Compound & Symmetry & System & Theory & Remark & Result \\
\hline
L12 Co3Ta & - & - & DFT-PBE & - & density of states N(E) averaged over approximately E_F ± 0.2 eV 1.002 states/eV per atom; mean Fermi velocity ⟨v_F⟩ 2.495 10⁵ m/s \\
CoNiSi2 & No. 26 & at p = 12 GPa & DFT (LDA) & - & density of states N(E) averaged over approximately E_F ± 0.2 eV 0.330 states/eV per atom \\
MoN2Ti & No. 164 & - & TPSS & doubtful: the k-mesh, or the interpolation on it, may be too coarse & density of states N(E) averaged over approximately E_F ± 0.2 eV 0.275 states/eV per atom \\
AgCuCoSn & F-43m & on the lattice of AgCuAuSn & rSCAN & - & density of states N(E) averaged over approximately E_F ± 0.2 eV 0.333 states/eV per atom; mean Fermi velocity ⟨v_F⟩ 7.723 10⁵ m/s; spin polarisation in the vicinity of the Fermi level -26.67 %; max. atomic spin moment m_s 1.784 μB \\
HfN3NbTa & No. 107 & - & SCAN & - & density of states N(E) averaged over approximately E_F ± 0.2 eV 0.335 states/eV per atom \\
PbVO2Se & P4/mmm & on the lattice of PbZrO2Se & DFT-PBE & - & density of states N(E) averaged over approximately E_F ± 0.2 eV 0.422 states/eV per atom; spin polarisation in the vicinity of the Fermi level 94.12 %; max. atomic spin moment m_s 1.290 μB \\
NbO4V & No. 65 & (010) plane strained biaxially by +2% & DFT-PBEsol & - & density of states N(E) averaged over approximately E_F ± 0.2 eV 0.589 states/eV per atom; spin polarisation in the vicinity of the Fermi level 85.03 %; max. atomic spin moment m_s 1.557 μB; E(ε) − E(0) 13.83 meV atom⁻¹; avg. in-plane stress (+ = tension) 10.18 GPa \\
CoNbSe4 & No. 187 & ε_biax = -1.5% in the (0001) plane, all other strains zero & vdW-DF-C09 & - & density of states N(E) averaged over approximately E_F ± 0.2 eV 0.744 states/eV per atom; E(ε) − E(0) 5.582 meV atom⁻¹; avg. in-plane stress (+ = tension) -3.312 GPa \\